At the MACE-MPA-0 (machine-learned potential) level, Mg4Zn3O7 (magnesium zinc oxide) in R-3m, No. 166 (R-3m order with 29% unlike pairs) shows a formation energy of -2.23 eV per atom.
At the DFT-PBE level, Pd3Ni5Si8 (palladium nickel silicide) in Pm, No. 6 shows a formation energy of -0.49 eV per atom.
At the DFT (LDA) level, ZrPdS4 in P2/m (+2.4% biaxial strain in the (100) plane) shows an energy relative to the unstrained cell of 8.638 meV/atom and a mean in-plane stress, positive in tension of 3.016 GPa.
At the DFT (LDA) level, K6Si2O7 in P21/c, No. 14 shows a theoretical smallest direct gap of 3.499 eV.